titanium vanadium oxide Ti<sub>2</sub>VO<sub>4</sub> in C2/c, start: HSE06 | spin-polarised G₀W₀@HSE06 | margin from the conduction edge up to the lowest empty d level by G0W0 from HSE06: 0.00 eV
intermetallic CoRu<sub>7</sub>(10-10) in P-6m2 | r2SCAN | surface energy: 2.97 J/m2
LuSnSbO<sub>6</sub> in P312 | r2SCAN | shear modulus: 83 GPa | Young's modulus: 214 GPa
cubic GeTe in Fm-3m | r2SCAN+rVV10 | energy of formation: -0.02 eV/atom; vs experimental value: GeTe (R3m): formation enthalpy = -32.64 kJ/mol (298 K)
Mg2Cd2Te3Se in C2 | r2SCAN+rVV10 | calculated band gap: 1.96 eV
yttrium rhodium arsenide Y<sub>4</sub>Rh<sub>7</sub>As<sub>6</sub> in Im-3m | r2SCAN | net moment: 0.00 μB/atom
AgBiSBr2 in Cmcm | HSE06 | calculated band gap: 1.35 eV
calcium lanthanum telluride CaLa<sub>2</sub>Te<sub>4</sub> in I-42d | HSE06 | calculated least direct gap: 1.85 eV
thortveitite-type magnesium pyrophosphate | r2SCAN | bulk modulus: 130 GPa
intermetallic Fe<sub>9</sub>Ga in R-3m | r2SCAN | volume: 11.8 Å³/atom
AgMnF₆ in P1̄ | r2SCAN | shear modulus: 18 GPa | Young's modulus: 45 GPa
CoScTe in F-43m | the RPA on formation and cohesion (on r2SCAN's orbitals) (remark: from ferromagnetic hcp Co) | formation energy by the RPA: -0.82 eV per atom
Li<sub>2</sub>ZnSiTe<sub>4</sub> in I-4 | r2SCAN+rVV10 | bulk modulus: 32 GPa
LaNi in Cmcm, (010) surface, no spin | r2SCAN | surface energy: 0.60 J/m2
Ba<sub>4</sub>Si<sub>3</sub>O<sub>10</sub> in Cmce | r2SCANh | volume: 13.0 Å³/atom
barium gallium germanide BaGaGe in P6<sub>3</sub>/mmc | r2SCAN | energy of formation: -0.65 eV/atom
strontium copper oxide SrCu<sub>2</sub>O<sub>3</sub> in Cmmm | r2SCAN | bulk modulus: 108 GPa
ZnAl<sub>2</sub>Se<sub>2</sub>S<sub>2</sub> in C2 | r2SCAN+rVV10 | energy of formation: -1.08 eV/atom
lithium hexafluorostannate in P-31m | r2SCAN+rVV10 | density: 4.35 g/cm³ | energy above competing phases: -82 meV/atom | cohesive energy: 4.37 eV/atom
intermetallic Sc<sub>3</sub>Ni<sub>2</sub>Ir in P-3m1 | r2SCAN | shear modulus: 55 GPa | Young's modulus: 144 GPa
niobium chromium silicide Nb<sub>4</sub>CrSi<sub>3</sub> in I4/mcm | r2SCAN | shear modulus: 114 GPa | Young's modulus: 283 GPa
calcium chromium niobium oxide Ca<sub>2</sub>CrNbO<sub>6</sub> in P2<sub>1</sub>/c | r2SCAN | energy of formation: -3.08 eV/atom
cadmium gallium tin arsenide CdGa<sub>2</sub>SnAs<sub>4</sub> in I-4 | r2SCAN | volume: 25.4 Å³/atom
gadolinium iron silicide GdFeSi in P4/nmm | r2SCAN | density: 7.23 g/cm³ | energy above competing phases: 44 meV/atom | cohesive energy: 4.97 eV/atom | states at Fermi level: 0.49 per eV per atom